Computed values

formula, space group, system, theory, result
In2ZnGeN4, I-42m, -, DFT-r2SCAN, E_form -0.17 eV per atom
BiPo2Te3, Cmcm, -, r2SCAN+rVV10, E_form -0.03 eV per atom
NbTi4N5, I4/m, (001) facet, DFT-r2SCAN, surface energy 1.45 J/m2
SrB2O4, Pbcn, -, DFT-r2SCAN, bulk modulus B 76 GPa
BeTiGe, P63/mmc, -, DFT-PBEsol, bulk modulus B 135 GPa
Sc3P2Te, P63/mmc, spin-orbit: if heavy, "Ziman's formula (on r2SCAN's electron-phonon coupling, with PBEsol's spin-orbit correction)", (1/ρ)(dρ/dT) of the phonon-limited resistivity at 300 K in r2SCAN with any SOC correction 0.401 % per K
Ga4CdON4, R3m, -, r2SCANh, magnetic moment per atom 0.00 μ_B/atom
SnMg6Ca2P6, R-3, -, DFT-r2SCAN, calculated bandgap 1.71 eV
ordered K0.5Na0.5Cu3S2, R-3m, -, DFT-HSE06, calculated bandgap 2.01 eV
Rh2MgTh, Fm-3m, -, r2SCAN+rVV10, magnetic moment per atom 0.00 μ_B/atom
Ti4Cu3Li2K3O12, C2/m, -, r2SCAN+U, total (electronic + ionic) dielectric constant 21.7
SnIn2CdAs4, I-4, -, r2SCAN+rVV10, E_form -0.26 eV per atom